r²SCAN run on WCo2B4 (Immm) finished: formation enthalpy = -0.29 eV per atom
r²SCAN run on Ba₂HfZrN₄ (#99) finished: formation enthalpy = -1.55 eV per atom
r²SCAN run on La₂NiRh (#11) finished: formation enthalpy = -0.53 eV per atom
r²SCAN run on ScRhIr6 (Fm-3m) finished: formation enthalpy = -0.37 eV per atom
r2SCAN+U run on Rb2FePu3O12 (C2/m) finished: formation enthalpy = -2.31 eV per atom
r2SCAN+rVV10 run on CsCuS3 (C2/c) finished: formation enthalpy = -0.61 eV per atom
r²SCAN run on Li₃Y₃HfS₈ (#166) finished: formation enthalpy = -2.06 eV per atom
r²SCAN run on Hf₂ZnAl₃ (#166) finished: formation enthalpy = -0.50 eV per atom
r2SCAN+rVV10 run on C16H16N6O8 (C2) finished: formation enthalpy = -0.25 eV per atom
r2SCAN+U run on CsCeI4 (C2/c) finished: formation enthalpy = -1.71 eV per atom
r2SCAN+rVV10 run on NaAg₂PuBr₆ (#148) finished: formation enthalpy = -1.28 eV per atom
r2SCAN+rVV10 run on Cs₂LiVS₄ (#70) finished: formation enthalpy = -1.40 eV per atom
r2SCAN+U run on Fe₄GeO₈ (#12) finished: formation enthalpy = -1.69 eV per atom
r²SCAN run on Hf₂ZrP (#63) finished: formation enthalpy = -0.89 eV per atom
r²SCAN run on Li₂GdYF₈ (#82) finished: formation enthalpy = -4.03 eV per atom
r²SCAN run on Sr₂CoRhIn₄ (#38) finished: formation enthalpy = -0.40 eV per atom
r²SCAN run on Li₃Cu₄Ga₂ (#164) finished: formation enthalpy = -0.18 eV per atom
r2SCAN+rVV10 run on CsLaPo₂ (#166) finished: formation enthalpy = -1.50 eV per atom
r2SCAN+rVV10 run on C₇H₄FeN₂O₆ (#33) finished: formation enthalpy = -0.63 eV per atom
r2SCAN+rVV10 run on ScGeSe₃ (#36) finished: formation enthalpy = -1.03 eV per atom
r²SCAN run on TaPd₁₂Al₃ (#123) finished: formation enthalpy = -0.61 eV per atom
r²SCAN run on La₆Co₃Ga (#11) finished: formation enthalpy = -0.05 eV per atom
r2SCAN+U+rVV10 run on Fe2UI8 (C2/m) finished: formation enthalpy = -0.66 eV per atom
r²SCAN run on V₄MoRu (#123) finished: formation enthalpy = -0.27 eV per atom